First-principles data

r2SCAN+rVV10 gives amorphous Ta74Ti26 oxide (remark: a learned potential made the glass) a Cahill-Pohl minimum thermal conductivity at 300 K of 0.83 W/(m K), a Cahill-Pohl minimum thermal conductivity at high temperature of 0.90 W/(m K), a longitudinal speed of sound of 4.36 km/s and a transverse speed of sound of 2.34 km/s.
r2SCAN+rVV10 predicts that amorphous Al0.82La0.18O1.5 (remark: a learned potential made the glass) has a harmonic heat capacity (100 K) of 0.202 J/(g K), a harmonic heat capacity (150 K) of 0.329 J/(g K), a harmonic heat capacity (200 K) of 0.437 J/(g K), a harmonic heat capacity (250 K) of 0.525 J/(g K), a harmonic heat capacity (300 K) of 0.594 J/(g K) and a harmonic heat capacity (400 K) of 0.688 J/(g K).
r2SCAN predicts that amorphous Fe81P19 (remark: a learned potential made the glass) has a density of 7.16 g/cm³.
HSE06 gives Gd on Ge's site in amorphous GeO2 (mean over sites) (remark: this method missed its lab check; a learned potential made the glass) a vertical level above valence band (charge 0 to -1) of 4.22 eV, a vertical level below conduction band (charge 0 to -1) of 1.00 eV, a vertical level above valence band (charge -1 to 0) of 0.75 eV and a vertical level below conduction band (charge -1 to 0) of 4.48 eV.
r2SCAN+rVV10 predicts that amorphous In0.72Ga0.12Sn0.09Zn0.07O1.51 (remark: a learned potential made the glass) has an electronic dielectric constant of 4.35 and a static dielectric constant of 15.5.
r2SCAN+rVV10 predicts that amorphous Ta0.88Zr0.12O2.44 (remark: a learned potential made the glass) has an electronic dielectric constant of 4.30 and a static dielectric constant of 20.1.
HSE06 gives As on Ti's site in amorphous SrTiO3 (remark: this method missed its lab check; a learned potential made the glass) a standard deviation over sites of the vertical level above valence band (charge 0 to +1) of 0.43 eV, a standard deviation over sites of the vertical level above valence band (charge 0 to -1) of 0.18 eV and a standard deviation over sites of the vertical level above valence band (charge -1 to 0) of 0.22 eV.
r2SCAN+rVV10 gives amorphous Hf0.85Ti0.15O2 (remark: a learned potential made the glass) a density of 8.78 g/cm³.